First-principles data

Al3As8B2Ga3 [R3m], on the lattice of Ga3Al3B2P8 / DFT (PBEsol) / theoretical band-gap energy: 0.20 eV
C2Ge6PbSi7 [Imm2] / WC / theoretical band-gap energy: 0.00 eV